DFT results

formula & space group & case & functional & remark & result \\
\hline
TiGe & Cmcm & (001) surface, 9.2 Å film & r2SCAN+SOC & doubtful: it includes the strain energy of another functional's geometry & surface energy σ 1.48 J m⁻² \\
Al11 La1 Mn1 & P$\bar{1}$ & Ni-for-Al substitution (next to 10 Al), 1 in 22 & PBEsol & - & substitutional energy -1.60 eV \\
ordered K$_{0.5}$Na$_{0.5}$HgBr$_3$ & R$\bar{3}$ & - & PET-MAD-S 1.6 (machine-learned potential) & - & bulk modulus B 11 GPa \\
ordered Hf$_{4.5}$Zr$_{6.5}$TaN$_{12}$ & P31m & middle pair & r2SCAN & - & lattice parameter along the a axis 5.458 Å; unit-cell parameter c 21.85 Å; minimum distance between the two tantalum atoms 5.451 Å \\